DFT results

[HSE] LaScGa2 intermetallic (space group Fm-3m), (110)-oriented surface, 7.5 Å thick film: computed bandgap energy = 0.00 eV
[r²SCAN] TaIr3 intermetallic (space group R-3m), (0001)-oriented surface, 17.8 Å thick film: work function φ = 5.41 eV
[HSE12s] WPt6Ag intermetallic (space group P4/mmm): mean density of states in a window of roughly ±0.4 eV centred on EF = 0.484 states/eV per atom
[PET-MAD-S 1.6 (machine-learned potential)] tantalum molybdenum selenide (TaMo2Se6) (space group Cm) (remark: doubtful: it includes the strain energy of another functional's geometry): ΔEf = -0.81 eV atom⁻¹
[HISS] Sc5As4S (space group I4/m), (110) surface, 12.0 Å film: computed bandgap energy = 0.00 eV
[HSE] mercury zinc telluride (Hg2ZnTe3) (space group Cc), (010)-oriented surface, 6.8 Å thick film: electron affinity (EA) = 3.74 eV
[r²SCAN] aluminum oxide (Al2O3) (space group Cmc21), (100)-oriented surface, 9.7 Å thick film: surface energy γ = 1.96 J/m2 [experiment: Al2O3 (phase not stated): mean surface energy 0.905 J/m² (face)]
[HSE12] In5Al2PAs6 (space group Imm2): computed widest band gap in the vicinity of the Fermi level = 1.272 eV, computed electronic gap between occupied and empty levels = 1.272 eV
[GGA-PBEsol] ScAu2Zn2Ga intermetallic (space group P-3m1), (11-20)-oriented surface, 8.9 Å thick film: work function φ = 4.31 eV
[r²SCAN] SrAgAlGa5 intermetallic (space group P4mm): ΔEf = -0.26 eV atom⁻¹
[r²SCAN] LaIrSiP (space group P4/nmm), neutral Si-on-Ir antisite, 32-atom supercell, referenced to the pure elements: defect formation energy = 2.51 eV
[HSE] Ta5W4Ru intermetallic (space group P4/mmm), (110)-oriented surface, 4.5 Å thick film: work function φ = 4.67 eV
[HSE] tantalum gallium aluminum carbide (Ta4GaAlC2) (space group P-6m2), (11-20)-oriented surface, 7.7 Å thick film: mean density of states in a window of roughly ±0.2 eV centred on EF = 0.444 states/eV per atom
[GGA-PBEsol] cadmium mercury zinc sulfide (Cd3Hg2Zn2S7) (space group R3m), P substitutional on S (next to 3 Cd and 1 Hg), 14.3% P doping: computed electronic gap between occupied and empty levels = 0.000 eV
[r²SCAN] Ca2La2Pd2CuAg (space group Cm): mean separation ⟨d⟩ between copper and its 9 closest neighbors = 3.032 Å, mean separation ⟨d⟩ between silver and its 9 closest neighbors = 3.078 Å
[HSE] magnesium cadmium zinc telluride (MgCd2Zn4Te7) (space group R3m), neutral Mg-on-Zn antisite (site 1 of 4), 42-site supercell: computed widest band gap in the vicinity of the Fermi level = 1.807 eV, computed electronic gap between occupied and empty levels = 1.807 eV